When Al$_{4}$AuRuY$_{2}$ in Amm2, orthorhombic is calculated with DFT (r2SCAN), the reflectivity at 450 nm is 49 %, the reflectivity at 550 nm is 52 %, the reflectivity at 633 nm is 55 % and the reflectivity at 650 nm is 56 %.
When Ni$_{4}$LaP$_{12}$ in Im-3, cubic is calculated with DFT (r2SCAN), the reflectivity at 450 nm is 49 %, the reflectivity at 550 nm is 49 %, the reflectivity at 633 nm is 53 % and the reflectivity at 650 nm is 53 %.
When Ni$_{5}$CeB$_{2}$ in Immm, orthorhombic is calculated with DFT (r2SCAN), the reflectivity at 450 nm is 60 %, the reflectivity at 550 nm is 63 %, the reflectivity at 633 nm is 65 % and the reflectivity at 650 nm is 65 %.
When BaScIn2 in P4/mmm is calculated with DFT (r2SCAN), the reflectivity at 450 nm is 47 %, the reflectivity at 550 nm is 56 %, the reflectivity at 633 nm is 59 % and the reflectivity at 650 nm is 60 %.
When ScHfNiRh in F-43m is calculated with DFT (r2SCAN), the reflectivity at 450 nm is 33 %, the reflectivity at 550 nm is 36 %, the reflectivity at 633 nm is 45 % and the reflectivity at 650 nm is 46 %.
We ran DFT (r2SCAN) on Cu2Ag3Zn4 in C2/m and found that its reflectivity at 450 nm is 51 %, its reflectivity at 550 nm is 71 %, its reflectivity at 633 nm is 86 % and its reflectivity at 650 nm is 87 %.
When GaZn$_{2}$PtY in Imm2, orthorhombic is calculated with DFT (r2SCAN), the reflectivity at 450 nm is 47 %, the reflectivity at 550 nm is 56 %, the reflectivity at 633 nm is 70 % and the reflectivity at 650 nm is 70 %.
We ran DFT (r2SCAN) on Rh$_{6}$VGe in P4/mmm, tetragonal and found that its reflectivity at 450 nm is 72 %, its reflectivity at 550 nm is 74 %, its reflectivity at 633 nm is 72 % and its reflectivity at 650 nm is 73 %.
We ran DFT (r2SCAN) on Cu$_{2}$Ni$_{7}$La$_{3}$ in R-3m, rhombohedral and found that its reflectivity at 450 nm is 54 %, its reflectivity at 550 nm is 55 %, its reflectivity at 633 nm is 59 % and its reflectivity at 650 nm is 59 %.
We ran DFT (r2SCAN) on SnIn$_{2}$Mg in P4/mmm, tetragonal and found that its reflectivity at 450 nm is 85 %, its reflectivity at 550 nm is 87 %, its reflectivity at 633 nm is 84 % and its reflectivity at 650 nm is 84 %.
When Zr5Ru4Cu in P4/mmm is calculated with DFT (r2SCAN), the reflectivity at 450 nm is 45 %, the reflectivity at 550 nm is 50 %, the reflectivity at 633 nm is 54 % and the reflectivity at 650 nm is 55 %.
We ran DFT (r2SCAN) on IrRuMgSi in F-43m, cubic and found that its reflectivity at 450 nm is 43 %, its reflectivity at 550 nm is 37 %, its reflectivity at 633 nm is 29 % and its reflectivity at 650 nm is 27 %.
We ran DFT (r2SCAN) on tetragonal AgVLa2N in P4/mmm and found that its reflectivity at 450 nm is 45 %, its reflectivity at 550 nm is 50 %, its reflectivity at 633 nm is 52 % and its reflectivity at 650 nm is 51 %.
We ran DFT (r2SCAN) on InAg$_{5}$Sc$_{6}$ in Cmmm, orthorhombic and found that its reflectivity at 450 nm is 40 %, its reflectivity at 550 nm is 38 %, its reflectivity at 633 nm is 43 % and its reflectivity at 650 nm is 44 %.
We ran DFT (r2SCAN) on CaTl3 in Pm-3m and found that its reflectivity at 450 nm is 82 %, its reflectivity at 550 nm is 85 %, its reflectivity at 633 nm is 88 % and its reflectivity at 650 nm is 89 %.
We ran r2SCAN+rVV10 on Sn$_{2}$Ba$_{3}$Sb$_{4}$ in C2/m, monoclinic and found that its reflectivity at 450 nm is 45 %, its reflectivity at 550 nm is 45 %, its reflectivity at 633 nm is 43 % and its reflectivity at 650 nm is 42 %.
We ran DFT (r2SCAN) on ordered ZrSb$_{0.25}$As$_{0.25}$P$_{0.5}$ in P-6m2, hexagonal and found that its reflectivity at 450 nm is 46 %, its reflectivity at 550 nm is 48 %, its reflectivity at 633 nm is 48 % and its reflectivity at 650 nm is 48 %.
We ran r2SCAN+rVV10 on Y$_{2}$As in Pnma, orthorhombic and found that its reflectivity at 450 nm is 38 %, its reflectivity at 550 nm is 33 %, its reflectivity at 633 nm is 41 % and its reflectivity at 650 nm is 41 %.
We ran DFT (r2SCAN) on ZnYSi in P-6m2, hexagonal and found that its reflectivity at 450 nm is 39 %, its reflectivity at 550 nm is 47 %, its reflectivity at 633 nm is 50 % and its reflectivity at 650 nm is 51 %.
When InTi$_{4}$C$_{2}$Te in P-6m2, hexagonal is calculated with DFT (r2SCAN), the reflectivity at 450 nm is 44 %, the reflectivity at 550 nm is 45 %, the reflectivity at 633 nm is 52 % and the reflectivity at 650 nm is 52 %.
We ran DFT (r2SCAN) on Ti6FeS2 in P-62m and found that its reflectivity at 450 nm is 51 %, its reflectivity at 550 nm is 57 %, its reflectivity at 633 nm is 60 % and its reflectivity at 650 nm is 60 %.
When Bi$_{2}$SrF$_{11}$ in Ibam, orthorhombic is calculated with DFT (r2SCAN), the reflectivity at 450 nm is 7 %, the reflectivity at 550 nm is 4 %, the reflectivity at 633 nm is 3 % and the reflectivity at 650 nm is 3 %.
We ran DFT (r2SCAN) on VTa$_{5}$Sb$_{2}$ in P-4m2, tetragonal and found that its reflectivity at 450 nm is 54 %, its reflectivity at 550 nm is 55 %, its reflectivity at 633 nm is 56 % and its reflectivity at 650 nm is 56 %.
We ran DFT (r2SCAN) on CoNiSb4 in P2/m and found that its reflectivity at 450 nm is 57 %, its reflectivity at 550 nm is 57 %, its reflectivity at 633 nm is 57 % and its reflectivity at 650 nm is 57 %.
When Pd$_{3}$SrB in I4mm, tetragonal is calculated with DFT (r2SCAN), the reflectivity at 450 nm is 50 %, the reflectivity at 550 nm is 53 %, the reflectivity at 633 nm is 50 % and the reflectivity at 650 nm is 50 %.
We ran DFT (r2SCAN) on ZnNi$_{6}$Cr in P4/mmm, tetragonal and found that its reflectivity at 450 nm is 66 %, its reflectivity at 550 nm is 72 %, its reflectivity at 633 nm is 73 % and its reflectivity at 650 nm is 73 %.
We ran DFT (r2SCAN) on Zr$_{2}$Se$_{2}$S in C2/m, monoclinic and found that its reflectivity at 450 nm is 23 %, its reflectivity at 550 nm is 21 %, its reflectivity at 633 nm is 29 % and its reflectivity at 650 nm is 32 %.
We ran DFT (r2SCAN) on Ga$_{2}$Co$_{2}$CaB in P4/mmm, tetragonal and found that its reflectivity at 450 nm is 39 %, its reflectivity at 550 nm is 36 %, its reflectivity at 633 nm is 42 % and its reflectivity at 650 nm is 43 %.
When TaNb3Ga2 in Cmmm is calculated with DFT (r2SCAN), the reflectivity at 450 nm is 55 %, the reflectivity at 550 nm is 58 %, the reflectivity at 633 nm is 58 % and the reflectivity at 650 nm is 58 %.
We ran DFT (r2SCAN) on Sn$_{3}$AuPd$_{12}$ in P4/mmm, tetragonal and found that its reflectivity at 450 nm is 60 %, its reflectivity at 550 nm is 61 %, its reflectivity at 633 nm is 63 % and its reflectivity at 650 nm is 64 %.
We ran DFT (r2SCAN) on Al$_{2}$Rh$_{2}$Y in P4/nmm, tetragonal and found that its reflectivity at 450 nm is 59 %, its reflectivity at 550 nm is 54 %, its reflectivity at 633 nm is 54 % and its reflectivity at 650 nm is 56 %.
We ran DFT (r2SCAN) on In$_{5}$PtNa in P4/mmm, tetragonal and found that its reflectivity at 450 nm is 70 %, its reflectivity at 550 nm is 78 %, its reflectivity at 633 nm is 76 % and its reflectivity at 650 nm is 75 %.